## NiAl (Pm-3m, #221), vacancy-mediated migration of Au, occupying the Al lattice site, associated with a missing Al atom
r²SCAN results
Q<sub>B</sub>(Au, TS) from Bader charge analysis: -0.45 e
local magnetic moment on Au in the transition state: 0.0 Bohr magnetons
transition-state relaxation volume: 4.9 Å^3
shortest Au–Ni separation in the transition-state geometry: 2.42 Å
shortest Au–Al separation in the transition-state geometry: 3.13 Å

## free pair of neutral aluminum and vanadium atoms, lowest potential curve found, separated-atom asymptote set to zero
scalar-relativistic PBE0 results
remark: not checked against measurements
interatomic potential energy U(r) at r = 1.6 Å: 5.307 eV
interatomic potential energy U(r) at r = 1.8 Å: 1.713 eV
interatomic potential energy U(r) at r = 2 Å: -0.216 eV
interatomic potential energy U(r) at r = 2.2 Å: -1.091 eV

## Si-rich hydrogenated amorphous silicon nitride (a-SiN:H, 13 at.% H, Si<sub>52</sub>N<sub>56</sub>H<sub>16</sub> supercell), reaction Si-N + HF → Si-F + H-N of one molecule with one Si-N bond, representative scissile bond of 1.75 Å, attacked Si center 4-fold coordinated by N, departing N 3-fold by Si, angled 118° and 127° from that bond
rev-vdW-DF2 on r2SCAN+rVV10 geometries results
remark: the same calculation in r2SCAN+rVV10 missed its lab check on reaction energies; the glass is a bond-switching model; the attacked bond doesn't fully break
overall reaction energy from the free gas molecule and guest-free glass to the product (negative if downhill): 0.72 eV

## Ru<sub>3</sub>Al<sub>2</sub>B<sub>2</sub> (Cmmm, #65), r²SCAN meta-GGA geometry, axes labelled b, a, c from longest to shortest
GGA-PBEsol results
⟨v<sub>F</sub>⟩: 4.53 ×10⁵ m/s

## InGaZnO<sub>4</sub> in the amorphous state, O atom (bonded to 2 In, 1 Ga and 1 Zn; 2.74 Å from the defect) at interstitial H (charge -1; as H on metal; nearest metals In at 1.9 Å, In at 1.9 Å, Ga at 2.8 Å, Ga at 2.8 Å and Zn at 3.2 Å)
r²SCAN results
remark: not checked against measurements; a learned potential made the glass; usually not the lowest form at this charge; includes a lasting rearrangement of the glass; without the cell's charged background, about 0.2 eV higher per unit of positive charge; with the core hole its sign may differ
O 1s binding energy shift in the initial-state approximation, relative to the O mean in the pristine film: 0.36 eV
initial-state O 1s core-level binding energy shift relative to the same atom in the defect-free structure: -0.38 eV

## w-Al<sub>0.67</sub>Sc<sub>0.33</sub>N:(Be,O) with Be substituting 2.08% of cations and O substituting 2.08% of anions, cell and ions relaxed to zero stress, single Al<sub>31</sub>Sc<sub>16</sub>BeN<sub>47</sub>O SQS cell
GGA-PBEsol results
piezoelectrically stiffened longitudinal sound velocity along the c axis: 8.44 km/s

## aq. reaction producing SiH<sub>3</sub>(NH<sub>2</sub>) + SiF(OH)(OSiH<sub>3</sub>)(NHSiH<sub>3</sub>) from HF + Si(OH)(OSiH<sub>3</sub>)(NHSiH<sub>3</sub>)<sub>2</sub>, 1 M in pure H2O, no dissociation, no explicit solvent waters
ωB97M-V/C-PCM//B3LYP-D4 results
remark: checked against only a few measurements
G(products) − G(reactants) at 25 °C: -71.9 kJ mol⁻¹

## gaseous HfCp(NH2)3⁺, doublet, cation of: triamido(cyclopentadienyl)hafnium
ωB97X-D3(BJ) results
shortest centre–ligand Hf–C bond distance: 2.474 Å
maximum centre-to-ligand Hf–C distance: 2.484 Å
shortest centre–ligand Hf–N bond distance: 2.012 Å
maximum centre-to-ligand Hf–N distance: 2.118 Å
∠(Cp_cent–Hf–N): 118 deg
minimum bond angle θ(N–Hf–N): 77 deg

## e + Pt(OH) → Pt+ + OH- + e (ion-pair production, gas phase)
r2SCAN-D4//ωB97X-D3(BJ) results
remark: not checked against measurements
thermodynamic threshold (T = 0 K): 10.89 eV

## CuAl (310) surface (C2/m, #12), outer planes as cut: Cu/Al/Cu/Cu at depths of 0.0/0.3/0.6/0.8 Å, axes: 12.1 × 4.1 × 6.9 Å
r2SCAN+rVV10//rev-vdW-DF2 results
remark: not checked against measurements
vacuum work function: 4.58 eV

## amorphous In-Zn-O with In:Zn = 2:1, In atom (bonded to 6 O; 3.22 Å from the defect) at interstitial H (charge -1; as H on metal; nearest metals Zn at 1.7 Å, In at 2.0 Å, Zn at 2.7 Å, In at 2.8 Å and In at 3.2 Å)
HSE06 on r2SCAN geometries results
remark: such values missed their lab check, which had only other elements; a learned potential made the glass; usually not the lowest form at this charge
C_Q(¹¹⁵In): -227 MHz

## the gas-phase dissociation IrCp(CNMe)⁺ → Ir(CNMe)⁺ + Cp, CNMe: methyl isocyanide
ωB97M-V//ωB97X-D3(BJ) results
remark: not checked against measurements
dissociation energy at 0 K: 4.35 eV